DFT-PBEsol predicts that tetragonal FeMnPdRh (I-4m2, tetragonal) has a V/N of 13 A^3/atom. DFT-r2SCAN predicts that cubic Co4NaO8Y (F-43m, cubic) has a V/N of 10 A^3/atom. DFT-PBEsol gives monoclinic O6Sr2TiW (C2/m, monoclinic) (uniaxial strain ε = -1.6% along [100]) a V/N of 12 A^3/atom. DFT-PBEsol gives orthorhombic O4Rb3Re (Imm2, orthorhombic) a V/N of 22 A^3/atom. SevenNet-l3i5 (machine-learned potential) gives orthorhombic Co2CrMnZr2 (Cmcm, orthorhombic) (+3% equibiaxial strain in (100)) a V/N of 15 A^3/atom. sX-LDA gives rhombohedral Ag3FS3Te (R3m, rhombohedral) a V/N of 23 A^3/atom. TM predicts that tetragonal CuGe2MnSr (I-4m2, tetragonal) has a V/N of 19 A^3/atom. rMS-RPBEl predicts that NbCo2Ag (Pm-3m) has a V/N of 14 A^3/atom.